[r²SCAN] Ta4NbMoC6 in Cm: average volume per atom = 11.1 Å³ per atom